DFT results

With r2SCAN+rVV10, we obtain for the reaction O-H* + MoCl5 → O-MoCl4* + HCl at a full inhibitor layer of ethanol (bound by EtOH + OH* → C2H5O* + H2O; 4.7 per nm²), less one molecule per cell, on amorphous Ta2O5 with 4.7 OH per nm² (1.27 nm² cell) (remark: not checked against measurements; a surface atom is drawn up, over an unknown barrier; one patch of a glass that a learned potential made; the slab has a lower form) an adsorbed-product state energy with respect to the isolated reactants of -1.35 eV and an overall reaction energy, separated reactants to separated products of -1.09 eV. Calculations on CHCHCHCCO(a) → CHCHCH(a) + CCO(a) on the copper (111) surface with RPBE//rev-vdW-DF2 (remark: not checked against measurements) yield a reaction energy E_rxn, non-interacting separate adsorbates of 0.18 eV.